Computed values

Q: What does r²SCAN+rVV10 give for an unsupported (-111) nanosheet comprising 6 cationic layers of m-ZrO<sub>2</sub> (P21/c) (bare slab, 1 Zn_Zr + 1 V_O per 44 Å² cell, Zn in the topmost cation layer) (remark: not checked against measurements)?
A: The Zn incorporation energy (source: wurtzite ZnO, sink: monoclinic ZrO<sub>2</sub>) is 0.415 eV per Zn and the E<sub>vac</sub> offset change vs. undoped film (dopant-side face − far face) is 0.08 eV.